First-principles data

the reaction Mo(CH2CHCH2)(CH2CHCH)* → Mo(CH2CHCH2)* + CH2CHCH* on Mo(110) / rev-vdW-DF2 (remark: the barrier may be too low, as DFT didn't follow the whole path) / breaking Mo-C bond distance at the TS: 3.18 angstrom / TS imaginary mode frequency with a frozen slab (absolute value): 145 cm-1 / net charge on the adsorbate at the saddle point (Bader partitioning): -1.81 e / zero-point vibrational energy correction to the forward reaction barrier: -0.05 eV
single N-for-O substitution in an amorphous oxide with cation composition In:Ga:Zn = 2:2:1, at an O site originally bonded to Ga at 1.84 Å, Zn at 2.02 Å, In at 2.09 Å / HSE06 (remark: a learned potential made the glass; not checked against measurements, and a related check on crystals missed; a single hole may be bound too weakly; one site in one model) / (0/+) level's depth below the conduction band minimum: 0.92 eV / (-/0) level's depth below the conduction band minimum: 0.33 eV / (0/+) level relative to the valence band maximum: 1.54 eV / (-/0) level relative to the valence band maximum: 2.14 eV
adsorbate-free β-Si3N4(0001), etch step CHF3(g) → CHF (on 1 N) + 2 F (each on 1 Si), with the surface's Si-N parted (CHF3 breaking its C-F bond), 1.50 nm² cell / HSE06-D3(BJ)//r²SCAN+rVV10 (remark: the surface is metastable, as it has a lower form) / computed band gap of the thin slab before the reaction step, including surface states: 3.77 eV / highest occupied level of the slab relative to the vacuum level before reaction: -6.76 eV / slab LUMO energy vs. vacuum before the reaction step: -2.99 eV / computed electronic band gap of the thin slab in the transition structure, with surface states included: 1.32 eV / computed E_gap (thin slab, incl. surface states, products adsorbed): 2.72 eV
N(0.25 ML)/Cu(111) / r²SCAN+rVV10 (remark: the added element's arrangement is assumed) / E_d − E_F (outermost-layer Cu atoms): -2.98 eV
amorphous Ga2O3, O atom (bonded to 3 Ga; 2.85 Å from the defect) at an O vacancy holding two H (charge 0; as two H on metals; the missing O was bonded to 3 Ga; nearest metals Ga at 1.6 Å, Ga at 1.8 Å, Ga at 2.7 Å, Ga at 2.8 Å and Ga at 3.4 Å) / HSE06 on r²SCAN geometries (remark: such values missed their lab check; a learned potential made the glass) / NQCC C_Q for ¹⁷O: 6.48 MHz
dissociation of adsorbed CH3CH2CH2CH2 into adsorbed CH3CH2CH2CH and H on Ru(0001) / RPBE//rev-vdW-DF2 / barrier height from the adsorbed reactant to the transition state: 0.34 eV
polar o-HfO2 with 3.12% of the cations replaced by Mg and 1.56% of the O sites left vacant as compensation, (111) film at +3% biaxial strain, one quasi-random Hf31MgO63 cell, single domain, axis 1 the long one and 3 along the polarization as counted from fluorite / r²SCAN (remark: not checked against measurements; functionals disagree widely) / effective piezoelectric coefficient d33,f of a clamped film along the film normal: 0.71 pm/V
CuCl···HI precursor complex on the gas-phase protolysis pathway to CuI + HCl, singlet / PW6B95-D3(BJ)//ωB97X-D3(BJ) (remark: not checked against measurements) / enthalpy change from the free reactants at 298 K: -91.9 kJ mol⁻¹
HCO on a ScSi(010) surface terminated by both Sc and Si atoms (indexed with c < a < b) / rev-vdW-DF2 (remark: the program warned about an electronic state) / shortest C-Si distance (adsorbate C, surface Si): 1.86 angstrom / shortest C-Sc distance (adsorbate C, surface Sc): 2.51 angstrom / shortest O-Sc distance (adsorbate O, surface Sc): 2.14 angstrom / C-H bond length of the adsorbed species: 1.11 angstrom / C-O bond length of the adsorbed species: 1.42 angstrom
one added water molecule (whole or as two hydroxyls) in amorphous In-Ga oxide (In:Ga = 1:5), at a site beside a void where it rests at charge 0 as two hydroxyls, with O bonded to Ga at 1.85 Å, Ga at 2.17 Å, and O bonded to Ga at 1.87 Å, Ga at 1.94 Å / HISS (remark: a learned potential made the glass; not checked against measurements, and a related check on crystals missed; one site in one model) / ΔE(molecule → 2 OH): -0.10 eV
HNMe2 adsorbed on Si(111), with one CH3 on each top Si atom, coverage 0.87 per nm², intact / r²SCAN+rVV10 / net QTAIM charge of the adsorbate: 0.01 e / change in vacuum level on adsorption: -0.33 eV
one CO2 molecule on free-standing monolayer h-BN with a triangular nine-atom hole (six B and three N) whose 9 rim atoms each carry one H / r²SCAN+rVV10 / ZPE correction to the energy of the transition state for passing through, relative to the free gas: 0.014 eV
OH-terminated amorphous SiO2 (4.1 OH nm⁻²), reaction O-[C3H9Si]* + Ru(EtCp)2 → O-Ru(EtCp)* + [C3H9Si]EtCp (Ru(EtCp)2 = bis(ethylcyclopentadienyl)ruthenium) at a full inhibitor layer of (dimethylamino)trimethylsilane (bound by SiMe3(NMe2) + H* → SiC3H9* + C2H7N; 2.8 per nm²), less one molecule per cell,, 1.45 nm² cell / r²SCAN+rVV10 (remark: not checked against measurements; one patch of a glass that a learned potential made; the separated products may be too high; the slab has a lower form) / reaction energy from the separated reactants to the separated products: 3.73 eV
surface reaction MoOCl3(a) → MoCl3(a) + O(a) on the Si termination of hexagonal MoSi2(10-11) / optB88-vdW//rev-vdW-DF2 (remark: the same calculation in rev-vdW-DF2 missed its lab check; the surface itself rearranges) / barrier height from the adsorbed reactant to the transition state: 0.80 eV / energy of the activated complex relative to the reactant in the gas phase: -2.37 eV
polar o-Hf0.5Zr0.5O2 with 3.12% of the cations replaced by Zn and 1.56% of the O sites left vacant as compensation, (001) film at 0% biaxial strain, one quasi-random Zr16Hf15ZnO63 cell, single domain, axis 1 the long one and 3 along the polarization as counted from fluorite / r²SCAN (remark: not checked against measurements) / stiffness tensor element c11: 347 GPa / stiffness tensor element c22: 384 GPa / stiffness tensor element c33: 387 GPa / stiffness tensor element c23: 127 GPa / stiffness tensor element c13: 104 GPa / stiffness tensor element c12: 132 GPa
TaAs (tantalum monoarsenide) in I41md, tetragonal, free-standing wire, 0.43 nm across and running along [110],, 4 atoms per repeat, as Ta2As2 / r²SCAN / proportion of bulk bonds up to 3.13 Å long missing from the unrelaxed as-cut structure: 50 % / proportion of under-coordinated atoms in the unrelaxed, as-cut geometry: 100 %
polar orthorhombic (Pca21) ZrO2 with In on 6.25% of the cation sites and compensating vacancies on 1.56% of the O sites, (001) film at -2% biaxial strain, one quasi-random Zr30In2O63 cell / r²SCAN+rVV10 / effective coordination number of indium: 6.1 / average length of bonds to In: 2.163 angstrom / effective coordination number of zirconium: 6.7 / average length of bonds to Zr: 2.129 angstrom / effective coordination number of oxygen: 3.4 / average length of bonds to O: 2.129 angstrom
sinoite (disilicon dinitride oxide), N_O–F_O complex, charge 0, atom: Si with 4 N at 1.62 to 1.79 Å, 1.6 Å from the defect / r²SCAN / net Bader charge on Si in the ground state: 3.08 e / change in Si Bader charge relative to the perfect crystal: -0.05 e
intermediate of the gas-phase ligand exchange Al(CH3CH(CH3)O)(CH3)2 + BH3 → AlH(CH3CH(CH3)O)(CH3) + BH2CH3, singlet, with both the old and the new bonds / ωB97M-V//ωB97X-D3(BJ) (remark: not checked against measurements) / enthalpy change from the free reactants at 298 K: -122.4 kJ mol⁻¹
HfZrO4 (hafnium zirconate) in Pc, monoclinic, Va_Zr–F_O complex, an ordered alloy, in its lowest form at each charge / r²SCAN (remark: not checked against measurements) / lowest of the three principal elastic dipole components, charge -3, Fermi level pinned to the VBM (positive = lattice dilation): 1.5 eV / middle eigenvalue of the elastic dipole tensor, charge state -3, E_F at the valence band maximum (positive for lattice expansion): 11.3 eV / largest principal elastic dipole component, q = -3, Fermi level referenced to and set at the VBM (positive sign for lattice dilation): 14.6 eV
RuAl (ruthenium monoaluminide) in Pm-3m, cubic, step along [010] on the Al-terminated (100) surface, unreconstructed, one layer high, from the vicinal (201) surface with terraces 6.0 Å wide, lowest-energy edge termination in PBEsol at midway chemical potentials, whose least coordinated atom is Al with 6 neighbours, with 0.5 more Al atoms per period than the crystal and its terraces would have, for the Al atom with 9 neighbours within 3.09 Å / PBEsol / atomic shift from the bulk-truncated position perpendicular to the vicinal plane (positive toward the vacuum): -0.18 angstrom / mean bond strain with respect to the bulk crystal: -2.3 %
NbP (niobium monophosphide) in I41md, tetragonal, free-standing wire, 1.21 nm across and running along [100],, 24 atoms per repeat, as Nb12P12 / RPBE on rescaled r²SCAN geometries / maximum atomic magnetic moment: 0.64 μB / lowest signed atom-resolved magnetic moment (positive along the largest moment): -0.27 μB / summed site magnetic moments Σm_i per 24-atom cell: 1.43 μB
amorphous In-Ga-Zn oxide (In:Ga:Zn = 3:1:1), O atom (bonded to 2 In and 2 Zn; 2.60 Å from the defect) at interstitial H (charge +1; as a hydroxyl; nearest metals In at 2.5 Å, Zn at 2.6 Å, In at 2.8 Å, In at 2.8 Å and Zn at 2.8 Å) / r²SCAN (remark: not checked against measurements; a learned potential made the glass; includes a lasting rearrangement of the glass; without the cell's charged background, about 0.2 eV higher per unit of positive charge; with the core hole its sign may differ) / O 1s binding energy shift in the initial-state approximation, relative to the O mean in the pristine film: 0.17 eV / O 1s binding energy shift in the initial-state approximation, relative to the same atom without the defect: 0.10 eV
AlN (aluminium nitride), Er_Al defect / r²SCAN / nearest-neighbour Er–N distance, charge state +1: 2.12 angstrom / distance of the Er atom from the lattice site, charge +1: 0.16 angstrom